DFT results

cubic Ga6 Mg4 Se13 (I-43m) / r²SCAN+rVV10 / cell volume per atom: 28.5 Å^3/atom
orthorhombic Lu1 Ni1 Sn2 (Pnma) / r2SCAN / mass per unit volume: 9.38 g cm⁻³ / energy above the convex hull of competing phases: -12 meV per atom / E_coh per atom: 4.38 eV/atom / electronic DOS g(EF): 0.30 per eV per atom